DFT results

1. Ca2LaRh in Cmcm: DFT (r2SCAN) SC transition temperature (mu star = 0.10) 0.00 K, SC transition temperature (mu star = 0.16) 0.00 K
2. SrZnSb in C2/m, at 300 K: r2SCAN+rVV10 median heat-carrier MFP 27 nm, median group velocity of heat-carrying phonons 2.0 km/s, median phonon lifetime (heat-carrying modes) 11 ps
3. SbO2F in Cc: DFT (r2SCAN) (remark: signs depend on the cell's orientation) electro-optical coefficient r51 -0.44 pm/V, electro-optical coefficient r13 -0.33 pm/V, electro-optical coefficient r23 -0.22 pm/V, electro-optical coefficient r42 -0.12 pm/V
4. chalcopyrite InAlAs2 in I-42d, at 600 K: r2SCAN+rVV10 κ_L along a 8.6 W/(m K), lattice contribution to the b-axis thermal conductivity 8.6 W/(m K), lattice thermal conductivity along the c axis 7.8 W/(m K)